compound & symmetry & functional & enthalpy of formation [eV per atom] \\
\hline
Ir2Pd2GeSi3 & Pm & PET-OMat-S (machine-learned potential) & -0.57 \\
TaMoSi$_{2}$ & R$\bar{3}$m & DFT (PBE) & 0.11 \\